Computed values

Q: What does r2SCAN+U+rVV10 give for rhombohedral TaFeCa2O6 (R3)?
A: The maximum longitudinal piezoelectric constant e_33 is 4.93 C/m2, the maximum longitudinal piezoelectric strain coefficient is 31.2 pC/N, the maximum shear piezoelectric coefficient is 28.3 pC/N, the piezoelectric d coefficient for hydrostatic loading is 17.8 pC/N, the algebraically smallest principal piezoelectric strain constant under a polar-axis field is -6.7 pC/N and the maximum e31,f is 2.45 C/m2.